| Formula | Case | Functional | Remark | Ru 3d5/2 binding energy shift relative to the substrate peak [eV] |
|---|---|---|---|---|
| RuAl(110) (clean surface) | surface Ru atom (bonded to H, 6 Al and 4 Ru; level with the adsorbate-free surface's top heavy atom) beside reacted SiMe3(NHSiMe3) (split into C5H16NSi2 (on Ru) and CH3 (on Ru)), at a coverage of 1.00/nm² | RPBE ΔSCF on r2SCAN+rVV10 geometries | its lab check passed, but had no case like this; other products may be lower | -0.16 |